Ag₂ZnAsSeS₃ (space group Cc, #9) was studied in PET-OMAD-S (machine-learned potential), where its formation enthalpy equals -0.18 eV per atom.

Cu2As2SeS (space group Pc) (on the lattice of Au2As2SeS) was studied in rev-vdW-DF2, where its near-Fermi-level density of states (DOS, window half-width ≈ 0.4 eV) equals 0.280 states/eV per atom.